Crystal, Symmetry, System, Method, Remark, Result
amorphous GaF3, -, "reaction Ga* + 3 F* + 2 Hhfac(g) → Ga vacancy + GaF(hfac)2(g) + 2 HF(g) at a top Ga atom (originally bonded to 5 F), 1.39 nm² cell", HSE06-D3(BJ)//r2SCAN+rVV10, r2SCAN+rVV10 missed its lab check on which materials etch; one site of one small amorphous model, overall reaction energy per atom removed 1.79 eV
Al/Ni-terminated NiAl(110) with an adlayer of Ni atoms, -, periodic surface cell of 0.94 square nanometres, rev-vdW-DF2, not checked against measurements; lies above a mixture of thinner and denser layers in rev-vdW-DF2; the program warned about an electronic state, "mean formation energy per adsorbate (10.7 per nm², against Ni(s)) 0.41 eV; mean formation energy per adsorbate (14.9 per nm², against Ni(s)) 0.26 eV"
Ta-site Ga in amorphous Ta₂N, -, unweighted average over sites, PBEsol on r2SCAN geometries, not checked against measurements; a learned potential made the glass, substitution energy (against bulk Ga and bulk Ta) 1.58 eV
gas-phase ligand exchange MoH2Cp2 + BCl3 → MoHCp2Cl + BHCl2, -, -, PBE0-D3(BJ)//ωB97X-D3(BJ), not checked against measurements, reaction enthalpy at 298 K 15.8 kJ/mol
HfZrO₄, "Pc, No. 7", "defect pair of a C-on-O substitution and a F-on-O substitution, polar orthorhombic phase, Hf and Zr in alternate (001) planes, charge +1, on the O site with 2 Zr at 2.04 to 2.16 Å and 1 Hf at 2.13 Å and the O site with 2 Hf at 2.04 to 2.13 Å and 1 Zr at 2.17 Å, atom: Zr with 5 O at 2.06 to 2.14 Å, 1 C at 2.15 Å and 1 F at 2.46 Å, 2.2 Å from the defect", r2SCAN ΔSCF, "such values missed their lab check, which had only other elements", core-level Zr 3d binding-energy shift (relative to the perfect crystal) -0.70 eV; initial-state part of the Zr 3d shift (relative to the perfect crystal) -0.48 eV; final-state (screening) part of the Zr 3d shift (relative to the perfect crystal) -0.22 eV
aqueous complexation of [Ga(H₂O)₆]³⁺ with the dianion C₂O₄²⁻ yielding [Ga(C₂O₄)(H₂O)₄]⁺ plus 2 H₂O, -, "ligand, in any protonation state: oxalate", ωB97M-V/SMD//B3LYP-D4 with 12 explicit outer waters plus a DLPNO-CCSD(T) correction found without them, the same calculation in ωB97M-V/SMD missed its lab check; the method's mean absolute error on like measurements is 2.3 log units, log10 of the binding constant at 25 °C 15.0
isolated neutral S–Ar diatomic system, -, "pair energy minus the sum of the isolated-atom energies, lowest state found", scalar-relativistic MP2, "not checked against measurements; less sure, as one determinant describes the pair poorly", interaction energy (0.15 Å apart) 10227.1 eV; interaction energy (0.2 Å apart) 5875.2 eV; interaction energy (0.25 Å apart) 3717.2 eV
gas-phase DEA reaction IrH₂Cl + e⁻ → IrHCl⁻ + H, -, -, ωB97M-V//ωB97X-D3(BJ), "not checked against measurements; includes a large, rough spin-orbit shift", thermochemical threshold energy at 0 K 0.31 eV
"strained Si₀.₅Ge₀.₅(001)-(2×1):H, lattice-matched in plane to Si (strain −2.0%)", -, "reaction SiH4(g) + H* → SiH3* + H2(g) (exchange with a surface group; the molecule's Si atom gives one of its own H atoms to the leaving group, and takes the surface's) at a surface Si atom, 2.36 nm² simulation cell", HSE06-D3(BJ)//r2SCAN+rVV10, not checked against measurements; one random arrangement of the alloy, "adsorption energy before reaction (negative if bound) -0.31 eV; reaction energy (from the separated reactants to the separated products) -0.29 eV; reaction energy (from the separated reactants to the adsorbed products, before desorption) -0.35 eV; desorption energy of the gaseous product 0.06 eV"
Hf0.5Zr0.5O2/SiO2 on Si(001), -, mean line of the regular O atoms inside the amorphous Hf0.5Zr0.5O2 in a stack, HSE06 ΔSCF, one small model of the interface; includes this model's interface dipole, "core-level O 1s binding energy (from the valence band maximum of Si, calibrated to one measured line) 530.52 eV"
F on O's site in amorphous InGaZnO4 of low density (5.24 g/cm³), -, "at an O site originally bonded to Ga at 1.80 Å, Ga at 1.87 Å, Zn at 1.95 Å, Fermi level at the conduction band minimum, against ½F2 and ½O2", DD-PBE0, a learned potential made the glass; not checked against measurements; one site in one model, formation energy (charge +1) -0.08 eV
amorphous In-Ga oxide (In:Ga = 2:1), -, "In atom (bonded to 6 O at 2.10 to 2.29 Å), defect-free, quenched sample 2", DFT-r2SCAN, "such values missed their lab check, which had only other elements; a learned potential made the glass; the sign means little, as η is near 1", quadrupole coupling C_Q of ¹¹⁵In 132 MHz; field-gradient asymmetry η 0.97
Al(CH3CH(CH2)CH3)2(CH2CHCH2) adsorbed on Al/Co-terminated CoAl(110), -, -, rev-vdW-DF2, "this method missed its lab check on binding energies; a bond is so stretched that an adsorbate may be little more than its pieces; the program warned about an electronic state; some starts fell apart, so it may be short-lived", harmonic free energy of adsorption at 10 Pa (200 °C) -1.69 eV; harmonic free energy of adsorption at 10 Pa (300 °C) -1.38 eV; harmonic free energy of adsorption at 10 Pa (400 °C) -1.07 eV
amorphous indium gallium zinc oxide with an atomic ratio of In:Ga:Zn = 1:1:2, -, "O atom (bonded to 1 In and 2 Ga; to 1 In, 1 Ga and 2 Zn without the defect; 1.56 Å from the defect) at interstitial H (charge -1; as a hydroxyl; nearest metals Zn at 2.6 Å, Zn at 2.6 Å, Ga at 2.6 Å, Ga at 2.6 Å and In at 2.9 Å)", DFT-r2SCAN, "such values missed their lab check; a learned potential made the glass; metals trap two of the electrons, and in HSE06 such forms are almost never as stable as charge +1; includes a lasting rearrangement of the glass", quadrupole coupling C_Q of ¹⁷O -3.90 MHz; field-gradient asymmetry η 0.79
surface reaction N₂O_ads → N₂_ads + O_ads on single-crystal Mo(110), -, -, harmonic transition-state theory on rev-vdW-DF2, "this method missed its lab check on barriers; it probably has a faster way to split; no saddle, as the path falls straight to the products; a reactant or product has no intact minimum", "log10 of the backward rate constant in s⁻¹ (300 °C, per site at unit coverages) -15.3"
B1 MgO with 1 substitutional Be on the Mg sublattice per 16-formula-unit supercell, -, "(111) film coherently strained to VN, space group Cm", r2SCAN+rVV10, not checked against measurements, share of O in the valence band edge 0.98; share of O in the conduction band edge 0.50; share of Mg in the conduction band edge 0.42; share of Be in the conduction band edge 0.07
wurtzite AlN(0001) film sandwiched between Ti-terminated TiN(111) electrodes under short-circuit conditions, -, "10 cation layers, rock-salt TiN strained to match the film, abrupt interfaces, single domain, layers numbered along the polarization direction", r2SCAN+rVV10, not checked against measurements, out-of-plane polar cation-anion offset in cation plane 7 0.59 Å; out-of-plane polar cation-anion offset in cation plane 8 0.59 Å; out-of-plane polar cation-anion offset in cation plane 9 0.59 Å; out-of-plane polar cation-anion offset in cation plane 10 0.63 Å
"vacancy-compensated Cd-doped Pca2₁ Hf₀.₅Zr₀.₅O₂, Cd on 3.12% of cation sites and vacancies on 1.56% of O sites", -, "zero stress, one Zr₁₆Hf₁₅CdO₆₃ SQS supercell, coherent switching, oxygen moving across the cation planes, Pbcm pathway", DFT-r2SCAN, the same calculation in r2SCAN+rVV10 missed its lab check; real films switch at far lower fields, intrinsic coercive field from the path's steepest slope (forward) 17.0 MV/cm; intrinsic coercive field from the path's steepest slope (backward) 17.1 MV/cm
polar orthorhombic Hf₀.₅Zr₀.₅O₂ (space group Pca2₁), -, "(001) thin film under -3% epitaxial strain, equal biaxial, one Hf₁₆Zr₁₆O₆₄ SQS supercell, single-domain, Cartesian 1 along the longest lattice vector of the polar cell, 3 along +P with fluorite as the zero of polarization", DFT-PBEsol, not checked against measurements, piezoelectric constant e31 -0.63 C/m²; piezoelectric constant e32 -1.77 C/m²; piezoelectric constant e15 0.03 C/m²; piezoelectric constant e24 0.92 C/m²
pre-reaction complex of the gas-phase ligand exchange RuF₅ + SiH₂Cl₂ → RuHF₄ + SiHCl₂F, -, S = 3/2, ωB97X-D3(BJ), -, Si-F distance (bond that the reaction forms) 2.69 Å; Si-F Mayer bond order (bond that the reaction forms) 0.07
C₆H₄O₂²⁻ binding to [Y(H₂O)₈]³⁺ in water to give [Y(C₆H₄O₂)(H₂O)₇]⁺ with release of H₂O, -, "ligand, in any protonation state: catecholate", ωB97M-V/SMD//B3LYP-D4 with no outer waters, this method missed its lab check; the method's mean absolute error on like measurements is 8.1 log units, log10 of the binding constant at 25 °C 23.9; standard Gibbs energy of reaction at 25 °C -136.6 kJ/mol
reaction NbH(Cp)* → NbH* + (Cp)* on Si-terminated NbSi2(10-12), -, -, harmonic transition-state theory on r2SCAN+rVV10//rev-vdW-DF2, "the same calculation in rev-vdW-DF2 missed its lab check on barriers; the surface itself rearranges; no saddle, and the path may rise further", "log10 of the backward rate constant in s⁻¹ (300 °C, per site at unit coverages) 8.4"
AlBr₂I(ads) on Al₃Sc(111) with Al/Sc termination, -, -, rev-vdW-DF2, "some starts fell apart, so it may be short-lived", zero-point energy change on adsorption 0 eV; net Bader charge on the adsorbate -0.98 e; work function change on adsorption (one adsorbate per 1.16 nm²) 0.50 eV; highest harmonic wavenumber of the adsorbate 385 cm-1
amorphous MoO₃ with 4.1 × 10¹⁴ OH/cm² (model of Mo native oxide), -, "reaction MoF6 → MoF5* + F* (with one of the surface's OH pulled off it and onto the Mo, so that the unit has no bond to the surface), 1.46 nm² periodic slab model", r2SCAN+rVV10, "this method missed its lab check on barriers; from a constrained structure, not a true saddle; one patch of a glass that a learned potential made", activation barrier (from the adsorbed state) 0.33 eV; transition-state energy (relative to the separated reactants) -0.17 eV
van der Waals heterostructure of monolayer SnS₂ on polar monolayer Ga₂Se₃ (α-In₂Se₃ structure), -, "1×1 on 1×1, polar layer lattice-matched by strain and polarized toward SnS₂, contact on its tetrahedral side", optB86b-vdW, "not checked against measurements; rough, as the gap is nearly or fully closed", valence band maximum relative to the vacuum above -5.402 eV; conduction band minimum relative to the vacuum above -5.427 eV
scandium-doped wurtzite AlN (33.3% of cation sites), -, "(0001) thin film, +3% epitaxial strain, one Al₃₂Sc₁₆N₄₈ SQS supercell, lowest unconstrained path found for ferroelectric switching of 48 f.u.", DFT-r2SCAN, not checked against measurements, switching barrier 41.0 meV per formula unit
"NH₂(ads) on HfN(100), mixed Hf–N termination", -, periodic surface cell of 1.03 square nanometres, rev-vdW-DF2, not checked against measurements; the surface itself rearranges; the program warned about an electronic state, "mean formation energy per adsorbate (12.7 per nm², against NH3(g) and H2(g)) -0.89 eV; mean formation energy per adsorbate (13.6 per nm², against NH3(g) and H2(g)) -0.71 eV; mean formation energy per adsorbate (14.6 per nm², against NH3(g) and H2(g)) -0.51 eV"
GeSi₃, "P4̄m2, No. 115", "Pb-on-Ge substitution, chemically ordered alloy", DD-RSH-CAM, this method missed its lab check, only stable charge 0.00 e
Al-doped monoclinic HfO₂ (P21/c) with Al on 6.25% of cation sites and charge-compensating vacancies on 1.56% of O sites, -, "coherent with the (111) plane of the polar phase at +2% biaxial strain, in its own most stable orientation, one SQS supercell (Hf₃₀Al₂O₆₃)", DFT-r2SCAN, not checked against measurements, "mean static permittivity (at fixed strain) 20.1; static permittivity normal to the film (at fixed strain, with its long axis at about 55° to the film's normal, its twofold axis at about 55° to the film's normal and the normal within its obtuse angle) 18.6; mean optical permittivity 4.58; lowest principal static permittivity (at fixed strain) 15.9; middle principal static permittivity (at fixed strain) 19.4; highest principal static permittivity (at fixed strain) 25.1"
amorphous In-Ga-Zn oxide (In:Ga:Zn = 5:1:3), -, "O atom (bonded to 3 In and 1 Zn; 3.51 Å from the defect) at interstitial H (charge -1; as a hydroxyl; nearest metals Zn at 2.4 Å, Zn at 2.5 Å, In at 2.5 Å, In at 2.9 Å and In at 3.3 Å)", HSE06 on r2SCAN geometries, "such values missed their lab check; a learned potential made the glass; it may ionize in a larger cell; metals trap two of the electrons, and in HSE06 such forms are almost never as stable as charge +1; includes a lasting rearrangement of the glass", quadrupole coupling C_Q of ¹⁷O 1.75 MHz
SiO2 on Si0.75Ge0.25(110) strained to Si, -, "Si dangling bond (backed by three O) (charge +1; 4.0 Å into the amorphous SiO2 from the interface; nearest its centre are Si at 0.0 Å, O at 1.6 Å and O at 1.6 Å) in a stack", PBEsol on HSE06 geometries, atoms' shifts narrowly missed their lab check; one small model of the interface; atoms move off their sites, "initial-state O 1s binding-energy shift caused by the defect (one atom 3.3 Å from the defect's centre, the lower in value of 2 sorts there) 0.69 eV; initial-state O 1s binding-energy shift caused by the defect (one atom 3.3 Å from the defect's centre, the higher in value of 2 sorts there) 0.98 eV; initial-state O 1s binding-energy shift caused by the defect (one atom 3.6 Å from the defect's centre) 0.78 eV; initial-state O 1s binding-energy shift caused by the defect (one atom 3.7 Å from the defect's centre) 0.33 eV; initial-state O 1s binding-energy shift caused by the defect (one atom 3.8 Å from the defect's centre) 0.52 eV"
LiNbO₃, "R3c, No. 161", "structure type LiNbO₃, tensile axis ∥ [101̄1̄], other σij = 0", RPBE, not checked against measurements, engineering tensile strain at the peak stress 6.2 %